Compound, Functional, Remark, Result
amorphous Y0.8Si0.2O1.6 on GaN, r2SCAN with hybrid band edges, a learned potential made the glass; this method failed a lab check: barrier for electrons, electron barrier 2.17 eV
Nb3Au/amorphous SiO2, r2SCAN meta-GGA, a learned potential made the glass, effective work function 4.25 eV; work function of the parted electrode 4.21 eV; unrelaxed work of separation 1.15 J/m²
monoclinic Nb2Se(001) contact to orthorhombic RuSb2(101), r2SCAN+rVV10 with HSE06 band edges, this method failed a lab check: a barrier's change between two metals on one substrate, electron barrier 0.245 eV; hole barrier 0.277 eV
Nb(110) on BaF2(111) (fluorite structure), r2SCAN+rVV10, -, spacing 2.30 Å
hexagonal YSF(0001) on top of rhombohedral CdCl2(0001), r2SCAN+rVV10 with HSE06 band edges, -, valence offset (film less substrate) 1.81 eV; conduction offset (film less substrate) 0.481 eV
amorphous SiO2/HfO2 gate stack with 75% Zr–25% V oxide dipole layer, r2SCAN meta-GGA, a learned potential made the glass, threshold shift -0.110 V; added thickness 2.90 Å; energy per cation from its crystalline oxide 0.213 eV
sulvanite-type Cu3TaTe4(110) on top of cuprite Cu2O(110), r2SCAN+rVV10 with HSE06 band edges, -, valence offset (film less substrate) -0.155 eV; conduction offset (film less substrate) -0.475 eV
2D heterostructure Mo0.5W0.5S2/SnSb2Te4, r2SCAN+rVV10, -, binding energy 16.0 meV/Å²; spacing 3.50 Å; interface dipole 0.0917 eV